Calculated properties

diffusion of the pair of substitutional Cu and a vacancy on Ru sites along the Σ3 (112)[1-10] symmetric tilt grain boundary in CsCl-type RuAl / PBEsol (remark: not checked against measurements; a path might leave an antisite behind) / migration energy barrier in the [11-1] direction 3.00 eV / lowest-direction migration energy relative to bulk 0.05 eV / migration barrier in the easiest direction minus the bulk's, plus the segregation energy -0.30 eV
ScAl (Pm-3m), Ta migration by the vacancy mechanism, on Sc's site, paired with a vacancy of Sc / PBEsol on r2SCAN geometries (remark: not checked against measurements; activation energies built on it missed their lab check) / Em (3D) 1.82 eV / maximum saddle-point energy of the dopant-moving jumps, with the lowest dopant–vacancy pair as zero 1.82 eV
diffusion of the Ti vacancy along the coherent interface of C54 TiSi2(001) with O-terminated α-quartz SiO2(0001), supercell of 1:1 surface unit cells, 0.1° in-plane rotation, -2.9% and -3.4% strain applied to SiO2, indexed with a < b < c / RPBE (remark: the same calculation in r2SCAN missed its lab check; an idealized interface) / migration energy barrier in the [110] direction 2.47 eV / migration activation energy in-plane, at right angles to [110] 2.47 eV / lowest-direction migration energy relative to bulk -1.10 eV / migration barrier in the easiest direction minus the bulk's, plus the segregation energy -3.20 eV
zinc-blende ZnS (F-43m), Al migration by the interstitial mechanism, path: the lowest for long-range travel, charge +1 / HSE06 (remark: not checked against measurements) / migration barrier 0.71 eV
trigonal V2N (No. 162), interstitial Au (Au(i)) diffusion / PBEsol on r2SCAN geometries (remark: not checked against measurements) / Em in the (001) plane 2.26 eV / Em (3D) 3.17 eV / solution energy at the highest saddle point, relative to bulk Au 8.49 eV
cubic RuSi (No. 221), interstitial Be (Be(i)) diffusion / RPBE on r2SCAN geometries (remark: not checked against measurements) / Em (3D) 0.88 eV / solution energy at the highest saddle point, relative to bulk Be 4.46 eV
trigonal W2C (No. 162), vacancy-mediated migration of Ir, substitutional on the W site, paired with V_W / RPBE on r2SCAN geometries (remark: not checked against measurements; activation energies built on it missed their lab check) / diffusion barrier along [001] 2.89 eV / upper bound on the 3D migration barrier 3.20 eV / maximum saddle-point energy of the dopant-moving jumps, with the lowest dopant–vacancy pair as zero 2.09 eV
InP, interstitial Cl (Cl(i)) diffusion, path: the lowest for long-range travel, charge -1 / PBEsol / migration barrier 0.85 eV
diffusion of the Al vacancy along the coincidence interface of NiAl(110) with O-terminated α-quartz SiO2(0001), matched at 15:8 surface cells, rotated by 30°, SiO2 strained by 2.9% and 0.8% / r2SCAN (remark: this method missed its lab check; an idealized interface) / migration energy barrier in the [001] direction 2.43 eV / migration energy barrier in the [1-10] direction 3.06 eV / lowest-direction migration energy relative to bulk 0.44 eV / migration barrier in the easiest direction minus the bulk's, plus the segregation energy -0.90 eV
TiB2 (P6/mmm), K migration by the vacancy mechanism, on Ti's site, paired with a vacancy of Ti / RPBE on r2SCAN geometries (remark: not checked against measurements; activation energies built on it missed their lab check) / Em in the (001) plane 5.00 eV / upper bound on the 3D migration barrier 8.20 eV / maximum saddle-point energy of the dopant-moving jumps, with the lowest dopant–vacancy pair as zero 1.40 eV
hexagonal MoP (No. 187), vacancy-mediated migration of Li, substitutional on the Mo site, paired with V_Mo / r2SCAN (remark: not checked against measurements; a structure wasn't relaxed in its final electronic state; a saddle isn't fully relaxed; activation energies built on it missed their lab check) / Em in the (001) plane 3.85 eV / upper bound on the 3D migration barrier 5.26 eV / maximum saddle-point energy of the dopant-moving jumps, with the lowest dopant–vacancy pair as zero 0.64 eV
WC (P-6m2), Pd migration by the vacancy mechanism, on C's site, paired with a vacancy of C / r2SCAN (remark: not checked against measurements; an upper bound; activation energies built on it missed their lab check) / Em in the (001) plane 3.86 eV / upper bound on the 3D migration barrier 5.14 eV / maximum saddle-point energy of the dopant-moving jumps, with the lowest dopant–vacancy pair as zero 1.42 eV
anatase TiO2, interstitial Ag (Ag(i)) diffusion, path: the lowest for long-range travel, charge +2 / PBEsol (remark: not checked against measurements) / migration barrier 0.94 eV / volume of migration, defined as +∂Em/∂p 4.5 Å^3
cubic OsAl (No. 221), vacancy-mediated migration of Ir, substitutional on the Al site, paired with V_Al / RPBE on r2SCAN geometries (remark: not checked against measurements; an upper bound; activation energies built on it missed their lab check) / Em (3D) 4.36 eV / maximum saddle-point energy of the dopant-moving jumps, with the lowest dopant–vacancy pair as zero 2.32 eV
diffusion of the O vacancy along the (101) twin boundary in monoclinic HfO2, q = 0 / PBEsol (remark: the same calculation in r2SCAN missed its lab check; not relaxed in its magnetic state; a lower path may exist) / migration energy barrier in the [010] direction 2.63 eV / lowest-direction migration energy relative to bulk 0.85 eV / migration barrier in the easiest direction minus the bulk's, plus the segregation energy 0.10 eV
cubic NiSi2 (No. 225), vacancy-mediated migration of Pd, substitutional on the Si site, paired with V_Si / PBEsol on r2SCAN geometries (remark: not checked against measurements; a lower, disordered structure isn't counted; activation energies built on it missed their lab check) / Em (3D) 1.68 eV / maximum saddle-point energy of the dopant-moving jumps, with the lowest dopant–vacancy pair as zero 1.68 eV
TaN (P-6m2), La migration by the vacancy mechanism, on Ta's site, paired with a vacancy of Ta / PBEsol on r2SCAN geometries (remark: not checked against measurements; a structure wasn't relaxed in its final electronic state; activation energies built on it missed their lab check) / Em in the (001) plane 4.43 eV / upper bound on the 3D migration barrier 4.52 eV / maximum saddle-point energy of the dopant-moving jumps, with the lowest dopant–vacancy pair as zero 1.31 eV
diffusion of the pair of substitutional Mg and a vacancy on Ni sites in bulk MnP-type NiSi / r2SCAN (remark: not checked against measurements; a path might leave an antisite behind) / migration energy 2.39 eV
MoN (Pnma), Au migration by the vacancy mechanism, on Mo's site, paired with a vacancy of Mo, axes b < c < a / PBEsol on r2SCAN geometries (remark: not checked against measurements; the perfect host can distort, which makes this less sure; a structure wasn't relaxed in its final electronic state; activation energies built on it missed their lab check) / diffusion barrier along [010] 3.49 eV / upper bound on the migration barrier within the (001) plane 3.61 eV / upper bound on the 3D migration barrier 3.66 eV / maximum saddle-point energy of the dopant-moving jumps, with the lowest dopant–vacancy pair as zero 3.49 eV
V2AlC (P63/mmc), Rh migration by the interstitial mechanism / PBEsol on r2SCAN geometries (remark: not checked against measurements) / Em in the (001) plane 0.25 eV / solution energy at the highest saddle point, relative to bulk Rh 2.42 eV
hexagonal VN (No. 187), interstitial In (In(i)) diffusion / RPBE on r2SCAN geometries (remark: not checked against measurements) / Em in the (001) plane 1.86 eV / Em (3D) 2.40 eV / solution energy at the highest saddle point, relative to bulk In 16.95 eV
cubic HfC (No. 225), vacancy-mediated migration of Co, substitutional on the Hf site, paired with V_Hf / RPBE on r2SCAN geometries (remark: not checked against measurements; a lower path may be missing; activation energies built on it missed their lab check) / Em (3D) 3.95 eV / maximum saddle-point energy of the dopant-moving jumps, with the lowest dopant–vacancy pair as zero 3.02 eV
diffusion of the pair of substitutional As and a vacancy on Si sites along the Σ3 (111)[1-10] symmetric tilt grain boundary in diamond-cubic Si, q = 0 / r2SCAN (remark: not checked against measurements) / migration energy barrier in the [1-10] direction 1.17 eV / migration energy barrier in the [11-2] direction 1.17 eV / lowest-direction migration energy relative to bulk 0.03 eV / migration barrier in the easiest direction minus the bulk's, plus the segregation energy -0.09 eV
orthorhombic TiSi2 (No. 63), Ti vacancy diffusion, self-diffusion, lattice parameters a < c < b / RPBE on r2SCAN geometries (remark: not checked against measurements; an upper bound; activation energies built on it missed their lab check) / Em in the (010) plane 5.14 eV / upper bound on the 3D migration barrier 6.24 eV